{"compound": "hydroxylated monoclinic HfO2(-111), with 2.3 terminal OH, 2.3 bridging OH and 2.3 H2O per nm²", "system": "F atom (bonded to Hf of the surface; accepting an H bond from O) of reacted XeF2 (split into Xe (with no bond to the surface) and 2 × F (on Hf)), coverage 0.76 per nm²", "method": "r2SCAN ΔSCF on r2SCAN+rVV10 geometries", "remark": "its lab check passed, but had no case like this; other products may be lower", "F 1s binding energy (referenced to the vacuum level of the adsorbate-free surface, calibrated to one measured line) [eV]": 688.45}
{"compound": "clean AlN(10-10)", "system": "F atom (bonded to Al of the surface; the lower in binding energy of 2 such) of reacted MoF6 (split into F4Mo (on Al and N) and 2 × F (on Al)), coverage 1.08 per nm²", "method": "r2SCAN ΔSCF on r2SCAN+rVV10 geometries", "remark": "its lab check passed, but had no case like this; other products may be lower", "F 1s binding energy (referenced to the vacuum level of the adsorbate-free surface, calibrated to one measured line) [eV]": 688.43}
{"compound": "buckled-dimer Si0.5Ge0.5(100)p(2×2) surface without adsorbates", "system": "F atom (bonded to Si of the surface; F-surface Si 1.60 Å; one of 2 alike) of reacted ClF3 (split into Cl (on Ge) and 3 × F (on Si)), coverage 0.82 per nm²", "method": "HSE06 ΔSCF on r2SCAN+rVV10 geometries", "remark": "one random arrangement of the alloy; other products may be lower", "F 1s binding energy (referenced to the vacuum level of the adsorbate-free surface, calibrated to one measured line) [eV]": 690.19}
{"compound": "NH/TiN(111) (1 ML, bulk-continuation N sites)", "system": "F atom (in F4S, which has no bond to the surface; bonded to S; one of 2 alike) of reacted SF6 (split into F4S (with no bond to the surface) and 2 × F (on Ti)), coverage 1.08 per nm²", "method": "RPBE ΔSCF on r2SCAN+rVV10 geometries", "remark": "its lab check passed, but had no case like this; an idealized termination; other products may be lower; a charge-transfer final state, so the main line may lie higher", "EB(F 1s) (EF = 0, calibrated to one experimental line) [eV]": 687.41}